compound & system & theory & remark & result \\
\hline
(101)-oriented alpha-cristobalite SiO$_2$ with 4.9 Q3 Si-OH surface sites per nm² & band of the bend of OH bonded to Si (mixed with the Si-O stretch of OH bonded to Si; the higher in wavenumber of 2 such; one mode per cell) at the reacting site after the step O-HfCl3* + HCOOH → O-HfCl2(O2CH)* + HCl (earlier: HfCl4 binds at O-H and loses Cl as HCl), simulation cell of 1.6 nm² & r²SCAN+rVV10 & not checked against measurements; the product may have lower forms & integrated IR absorption intensity per cell, polarised along the surface normal 0.1 km/mol \\
amorphous HfO$_2$ surface model (OH coverage = 6.7 nm⁻²) & band of the bend of OH bonded to two Hf (the 4th highest in wavenumber of 4 such; one mode per cell) at the reacting site after the step O-H* + MoO2Cl2 → O-MoO2Cl* + HCl, simulation cell of 1.2 nm² & GGA-PBEsol & not checked against measurements; one small patch, and a learned potential made the glass; the product may have lower forms; rough, from few k-points & infrared intensity per cell, sum of the two in-plane polarizations 77 km/mol \\
bare InAs(110) surface with no adsorbates & band of the Mo-Cl stretch of Cl bonded to Mo (one mode per cell) at the reacting site after the step MoO2Cl2 → MoO2Cl* + Cl*, simulation cell of 1.6 nm² & GGA-PBEsol & not checked against measurements; the product may have lower forms & integrated IR absorption intensity per cell, polarised along the surface normal 38 km/mol \\
H–Si(100)(2×1) with one Si–H bond per dimer atom & band of the O-C stretch of CH3 bonded to O (the lower in wavenumber of 2 such; one mode per cell) at the reacting site after the step Si-H* + Hf(OMe)4 → Si-Hf(OMe)3* + MeOH, simulation cell of 1.2 nm² & rev-vdW-DF2 & not checked against measurements; the product may have lower forms & integrated IR absorption intensity per cell, polarised along the surface normal 0.7 km/mol \\
amorphous InGaZnO$_4$ surface model (OH coverage = 6.9 nm⁻²) & band of the Ga-O stretch of O bonded to Ga and Si (one mode per cell) at the reacting site before the step O-SiH2(NHtBu)* + H2O → O-SiH2(OH)* + tBuNH2 (earlier: SiH2(NHtBu)2 binds at O-H and loses NHtBu as tBuNH2), simulation cell of 1.2 nm² & rev-vdW-DF2 & not checked against measurements; one small patch, and a learned potential made the glass & integrated IR absorption intensity per cell, polarised along the surface normal 1.6 km/mol \\
clean Mo(110) & band of the rock of CH3 bonded to Al (the lower in wavenumber of 2 such; one mode per cell) at the reacting site after the step AlMe3 → AlMe2* + Me*, simulation cell of 1.1 nm² & r²SCAN+rVV10 & not checked against measurements; the product may have lower forms & integrated IR absorption intensity per cell, polarised along the surface normal 0.0 km/mol \\
(0001) surface of β-Si$_3$N$_4$ bearing 6.0 NH$_2$ and 6.0 NH per square nanometer & band of the antisymmetric Si-N stretch of N bonded to Hf and two Si (one mode per cell) at the reacting site after the step N-H* + HfBr4 → N-HfBr3* + HBr, simulation cell of 1.5 nm² & r²SCAN+rVV10 & not checked against measurements; the product may have lower forms & integrated IR absorption intensity per cell, polarised along the surface normal 51 km/mol \\
hydroxylated monoclinic ZrO2(001), with 7.5 bridging OH per nm² & band of the O-H stretch of OH bonded to two Zr (4 modes per cell) at the reacting site before the step O-H* + HfCl4 → O-HfCl3* + HCl, 1.1 nm² cell & r²SCAN+rVV10 & not checked against measurements & integrated IR absorption intensity per cell, polarised along the surface normal 42 km/mol \\
hydroxylated h-La$_2$O$_3$(0001) (10.0 OH nm⁻²) & band of the O-H stretch of hydrogen-bonded OH bonded to three La (one mode per cell) at the reacting site after the step O-H* + O-HfCl3* → (O)2HfCl2* + HCl (earlier: HfCl4 binds at O-H and loses Cl as HCl), simulation cell of 1.2 nm² & GGA-PBEsol & not checked against measurements; one of several forms of this termination; the product may have lower forms & integrated IR absorption intensity per cell, polarised along the surface normal 80 km/mol \\
clean Ru(0001) & band of the antisymmetric deformation of CH3 bonded to Si (the lower in wavenumber of 2 such; one mode per cell) at the reacting site after the step SiMe3* → SiMe2* + Me* (earlier: SiMe3(NMe2) dissociates at its bond to NMe2), simulation cell of 1.0 nm² & GGA-PBEsol & not checked against measurements; the product may have lower forms & integrated IR absorption intensity per cell, polarised along the surface normal 0.4 km/mol \\
OH-terminated 4H-SiC(0001) (one OH per surface Si atom) & band of the Si-O stretch of OH bonded to Si (mixed with the motion of the slab's own bonds; bend of OH bonded to Si; 7 modes per cell) at the reacting site after the step O-H* + MoO2Cl2 → O-MoO2Cl* + HCl, simulation cell of 1.0 nm² & rev-vdW-DF2 & not checked against measurements; an idealized termination; the product may have lower forms & integrated IR absorption intensity per cell, polarised along the surface normal 60 km/mol \\
hydroxylated (0001) surface of α-Al$_2$O$_3$ at a bridging OH coverage of 15.3 nm⁻² & band of the bend of OH bonded to two Al (mixed with the bend of OH bonded to two Al and Ru; the lower in wavenumber of 2 such; one mode per cell) at the reacting site after the step O-H* + Ru(EtCp)2 → O-Ru(EtCp)* + EtCpH, simulation cell of 1.4 nm² & r²SCAN+rVV10 & not checked against measurements; the product may have lower forms; less sure, as it couples to atoms that were held & integrated IR absorption intensity per cell, polarised along the surface normal 0.3 km/mol \\